r2SCAN on HSE06 geometries gives Ge on Zr's site next to Si on Zr's site in monoclinic ZrO2 [P21/c] (charge +1, spin 1/2, about C1 symmetry, nucleus: Zr with 7 O at 2.04 to 2.29 Å, 2.19 Å from the atom with the most spin) (remark: the isotropic part is numerically unsure by about 3 MHz; the isotropic part lacks core polarization; in a test radical the isotropic part was over 25% off the all-electron value) a ⁹¹Zr Fermi contact term A_iso of 5.67 MHz.